| Crystal | Symmetry | Case | Method | Remark | Surface formation energy [J/m²] | experiment |
|---|---|---|---|---|---|---|
| TiVO4 | C2/m | (001) surface, 18.5 Å film | r²SCAN | - | 0.79 | - |
| (110)-oriented fluorite-type barium difluoride surface | - | d_slab = 10.9 Å | r²SCAN+rVV10 | - | 0.60 | BaF2 (Fm-3m): surface energy 0.28 J/m² (single crystal, solid-vapour) |
| thallium copper titanium telluride TlCuTiTe3 | P21/m | (010) slab, d_slab = 3.9 Å | SCAN+rVV10 | doubtful: it includes the strain energy of another functional's geometry | 0.32 | - |
| Fr2Zn2Te3 | C2/m | (010) surface, 6.7 Å film | mBEEF | doubtful: it includes the strain energy of another functional's geometry | 0.13 | - |
| Mg5Sc3 intermetallic | I4/mmm | (100) slab, d_slab = 12.6 Å | LDA | doubtful: it includes the strain energy of another functional's geometry | 1.21 | - |
| ZnSe (zinc monoselenide) | R3m | (11-20) slab, d_slab = 6.0 Å | HSE06 | - | 0.36 | ZnSe (F-43m): surface energy 0.6 J/m² ((110) face, fracture energy, fracture experiments) |
| (001)-oriented Cd3 Cl2 O2 surface | P21/c | d_slab = 6.0 Å | PET-MAD-S 1.6 (machine-learned potential) | - | 0.61 | - |
| SrPt2Ge | P63/mmc | (11-20) surface, 10.8 Å film | MACE-MPA-0 (machine-learned potential) | - | 0.91 | - |
| vanadium chromium gallium selenide V2Cr2GaSe8 | Imm2 | (110) slab, d_slab = 10.1 Å | r²SCAN+rVV10 | doubtful: it includes the strain energy of another functional's geometry | 0.43 | - |
| In3Al2PSb4 | R3m | (11-20) surface, 6.6 Å film | r²SCAN | - | 0.54 | - |
| Mg3RhCu2 | P-3m1 | (10-10) surface, 15.2 Å film | r²SCAN+D3(BJ)-ATM | - | 1.50 | - |
| (001)-oriented perovskite calcium iridate surface | - | d_slab = 5.3 Å | HSE06 | doubtful: it includes the strain energy of another functional's geometry | 1.43 | - |